1. freestanding (011)-oriented Hf0.5Zr0.5O2 thin film 6 cation layers thick, cut from the ferroelectric orthorhombic Pca2_1 phase, polar axis c, Hf and Zr in alternate planes, 1×2 cell, with 1 × (O²⁻ added on the positive face and O²⁻ taken off on the negative face) per 75 Å² cell: LDA on r2SCAN+rVV10 geometries (remark: not checked against measurements; the bare film is only metastable) reaction energy ΔEr for placing charges on the bare slab's two surfaces (per pair, exothermic if negative) -2.417 eV
2. a free-standing (001) film of 6 cation layers cut from tetragonal (P42/nmc) HfO2, indexed on a 3.6 × 3.6 × 5.2 Å cell, with 1 × (O added as a peroxide) on each face per 25 Å² cell: LDA on r2SCAN+rVV10 geometries (remark: not checked against measurements; the bare film is only metastable; it may have no barrier to the lower form; only metastable) peroxide formation energy per added O, referenced to the clean slab and O2 (negative = exothermic) -0.388 eV
3. a free-standing (001) film of 6 cation layers cut from antipolar orthorhombic (Pbca) ZrO2, indexed on a 10.1 × 5.3 × 5.1 Å cell, with 5 H2O taken up on each face per 53 Å² cell: one-shot HSE06 on r2SCAN+rVV10 orbitals and geometries (remark: the same calculation in r2SCAN+rVV10 missed its lab check; the bare film is only metastable) ΔE per adsorbed H2O with respect to the clean film (negative when adsorption is favored) -1.265 eV